Calculated properties

With hybrid DFT (HSE06), we obtain for zinc orthosilicate phase II (2.5 GPa) a ΔV/V of -1.505 %.

With DFT (r2SCAN), we obtain for InScPt2Ga2 (space group P-3m1) (at 7.5 GPa) a ΔV/V of -5.598 %.

Calculations on CdSn₄Se₅ (space group I4/m) (3 GPa) with DFT (r2SCAN) yield a ΔV/V of -5.050 %.

Calculations on Zr3Pd4In2 (space group P-3m1) (at 9 GPa) with DFT (r2SCAN) yield a ΔV/V of -5.708 %.